Calculated properties

crystal	space group	case	functional	remark	result
rhombohedral LiAgGe<sub>2</sub>Te<sub>3</sub>	R3m, No. 160	-	HSE06 hybrid DFT	-	calculated bandgap 1.20 eV
RbCuPdTe5	P21/m	temperature: 300, bands: hse06, carriers: electrons, doping: 19	phonons at Γ and the response to a field (r2SCAN)	-	ε<sub>static</sub> as supplied to AMSET 14.4; ħω_po 10 meV
cubic PdGeSb	P2<sub>1</sub>3, No. 198	-	r2SCAN meta-GGA	-	heat of formation -0.17 eV per atom
RbNbO2	P63/mmc	-	HSE06 hybrid DFT	without LO-TO splitting	top zone-centre optical mode 669 cm^-1